Simulation summary

formula, case, method, remark, result
dissociation of cyclo[CH2CH2CH2CHCH2CH2CHCH]* into COD* and H* on the Cu(111) surface, "cod: 1,5-cyclooctadiene", harmonic transition-state theory on RPBE//rev-vdW-DF2, -, "base-10 logarithm of the forward reaction rate constant in s⁻¹ at 200 °C 10.1; base-10 logarithm of the forward reaction rate constant in s⁻¹ at 300 °C 10.7; base-10 logarithm of the forward reaction rate constant in s⁻¹ at 400 °C 11.1; lg(k_rev/s⁻¹) at 300 °C, site-normalised, unit coverages 5.6"
InGaZnO4 (amorphous), "O atom (of a hydroxyl; neighbours Ga at 2.15 Å (which has 3 O), In at 2.30 Å (5 O), In at 2.40 Å (6 O); H at 0.973 Å; 0.97 Å from the defect) at interstitial H (charge -1; as a hydroxyl; nearest metals In at 2.5 Å, Ga at 2.6 Å, Ga at 2.7 Å, In at 2.8 Å and Ga at 2.9 Å)", r2SCAN ΔSCF, "a learned potential made the glass; metals trap two of the electrons, and in HSE06 such forms are almost never as stable as charge +1; without the cell's charged background, about 0.2 eV higher per unit of positive charge", O 1s binding energy relative to the average for oxygen in the defect-free film 1.62 eV
α-quartz SiO2(0001) surface at a geminal hydroxyl coverage of 9.7 nm⁻², "Cl atom (bonded to Mo; one of 4 alike) of intact adsorbed MoOCl4, at a coverage of 0.70/nm²", PBEsol ΔSCF on r2SCAN+rVV10 geometries, "its lab check passed, but had no case like this", "Cl 2p3/2 binding energy (referenced to the vacuum level of the adsorbate-free surface, calibrated to one measured line) 204.89 eV"
NiSi(010) slab with one C atom substituted at the Ni site 0.1 Å below its Ni/Si-terminated surface, "indexed with b < a < c, C off-site after relaxation", RPBE on rescaled rev-vdW-DF2 geometries, the same calculation in rev-vdW-DF2 missed its lab check on pure metals; a host atom moved far off its site, "E_sub (C vs. CH4(g) − 2 H2(g), Ni vs. FM solid Ni) 2.96 eV; impurity segregation energy, E(this site) − E(same site type 5.0 Å deep) -1.82 eV"
gas-phase dissociation c-C4H3F5 → C4H3F4 (SMILES F[C]1CC(F)C1(F)F) + F, "parent molecule: 1,1,2,2,3-pentafluorocyclobutane", B2GP-PLYP-D3(BJ)//ωB97X-D3(BJ), not checked against measurements, dissociation energy at 0 K 4.98 eV
"wz-GaN:Be,Ti with 12.5% Be and 12.5% Ti as percentages of all cation sites", "0 GPa, Ga36Be6Ti6N48 quasirandom supercell, single configuration", DFT (r2SCAN), not checked against measurements, cell length a 3.161 Å; cell parameter c 5.098 Å
antipolar orthorhombic (Pbca) ZrO2 with Si on 12.5% of the cation sites, "stress-free, one quasi-random Zr28Si4O64 cell", r2SCAN+rVV10, -, V/N_cation 32.99 Å³
amorphous Al2O3 with 7.2 OH groups/nm², "Ta atom (bonded to 5 Cl, and to O of the surface) of intact adsorbed TaCl5, at a coverage of 0.90/nm²", r2SCAN on r2SCAN+rVV10 geometries, "one small patch, and a learned potential made the glass; the surface is metastable, as it has a lower form; a bond of the surface opens", "ground-state Bader charge of Ta 2.64 e; Ta Bader charge (core-hole state, incl. hole charge) 2.38 e; extra electrons in the adsorbate's Bader volumes with the core hole relative to the ground state (overestimate of charge transfer) 0.32"